Computed values

With r²SCAN+rVV10, we obtain for RhF3(01-12) (R-3c) on Al2O3(01-12) (R-3c) an ideal work of separation of 1.77 J m-2, a shortest interfacial contact distance of 1.72 Å and an interface dipole Δ of 2.19 eV.

Calculations on an Al3W electrode on a-HfO2 with r²SCAN with HSE06 band edges (remark: a learned potential made the glass; doubtful) yield a hole injection barrier of 4.42 eV.

Calculations on FeSn2 (No. 140) with r2SCAN meta-GGA yield a bulk modulus B of 81 GPa.

With r²SCAN+rVV10 with HSE06 band edges, we obtain for Ag(111) (Fm-3m)/CaMgC2O6(21-34) (R-3) (remark: this method failed a lab check: a barrier's change between two metals on one substrate) an electron injection barrier of 2.92 eV and a hole injection barrier of 4.27 eV.

Calculations on MgAu(110) (Pm-3m) on InPS4(100) (I-4) with r²SCAN+rVV10 (remark: this method failed a lab check: work of separation) yield an ideal work of separation of 0.905 J m-2.

Calculations on Au(111) (Fm-3m) on RuP2(001) (Pnnm) with r²SCAN+rVV10 yield a shortest interfacial contact distance of 2.41 Å and an interface dipole Δ of 0.186 eV.

With r²SCAN+rVV10, we obtain for Pt2Te3(0001) (R-3m) on MnIr(110) (P4/mmm) an ideal work of separation of 2.19 J m-2, a shortest interfacial contact distance of 2.51 Å and a Φ(Pt2Te3) − Φ(MnIr) of -0.178 eV.

Calculations on Gd2BiO2(101) (I4/mmm) on CaMoO4(001) (I4_1/a) with r²SCAN+rVV10 yield a shortest interfacial contact distance of 2.10 Å and an interface dipole Δ of -1.91 eV.

Calculations on monolayer PtTe2 on Cu(100) with r²SCAN+rVV10 yield an unrelaxed separation energy per unit area of 1.34 J m-2, a height of the monolayer above the substrate surface of 2.35 Å, a WF of the contact of 4.68 eV and a change in vacuum level upon adsorption of the 2D material of -0.0505 eV.

With r²SCAN+rVV10 with HSE06 band edges, we obtain for a PtS2/WSi2N4 heterobilayer (remark: this method failed a lab check: barrier for holes) a valence band offset ΔE_v (positive if lower in PtS2) of 1.20 eV.

With r²SCAN+rVV10, we obtain for P63/mmc Pr(0001) on C2/m CuAl(001) an ideal work of separation of 2.89 J m-2, a shortest interfacial contact distance of 2.81 Å and a Φ(Pr) − Φ(CuAl) of -1.13 eV.

With r²SCAN+rVV10, we obtain for Nb5B6(010) (Cmmm) on YNiSb(100) (F-43m) a shortest interfacial contact distance of 2.17 Å and an interface dipole Δ of 0.706 eV.

With r²SCAN+rVV10 with HSE06 band edges, we obtain for CaS(100) (Fm-3m) on a PdF4(010) (Fdd2) substrate, fit 3 a valence band offset ΔE_v (positive if lower in PdF4) of 0.542 eV and a conduction band offset ΔE_c (positive if lower in PdF4) of 0.982 eV.

Calculations on CoSi2(111) (Fm-3m) on Ti3Al(0001) (P6_3/mmc) with r²SCAN+rVV10 yield an ideal work of separation of 4.00 J m-2, a shortest interfacial contact distance of 2.39 Å and a Φ(CoSi2) − Φ(Ti3Al) of 0.875 eV.

With r2SCAN meta-GGA, we obtain for Ti3V2Ge3 (No. 193) a shear modulus G of 90 GPa and a modulus of elasticity in tension of 224 GPa.

Calculations on SrO2(001) (I4/mmm) on a BN(110) (F-43m) substrate with r²SCAN+rVV10 with HSE06 band edges yield a valence band offset ΔE_v (positive if lower in BN) of 1.88 eV and a conduction band offset ΔE_c (positive if lower in BN) of 0.794 eV.